Compound; Space group; System; Theory; Remark; Result
reaction Hf(MeCp)N* → HfN* + (MeCp)* on Hf/N-terminated HfN(100); -; -; rev-vdW-DF2; DFT didn't follow the whole path; "transition-state Hf–C bond length for the bond being broken 3.77 Å; TS imaginary mode frequency with a frozen slab (absolute value) 13 cm-1; net Bader charge of the adsorbate at the transition state -1.09 e; ZPE correction to Ea,fwd -0.03 eV"
PtAl2 (platinum dialuminide); Fm-3m; cubic fluorite phase, isotropic in-plane tensile strain in (100), stress-free along the normal; DFT (r2SCAN); past the first instability in r2SCAN; "volumetric strain under a biaxial strain of 24% 32.5 %; volumetric strain under a biaxial strain of 26% 36.1 %; volumetric strain under a biaxial strain of 28% 39.9 %; volumetric strain under a biaxial strain of 30% 43.7 %"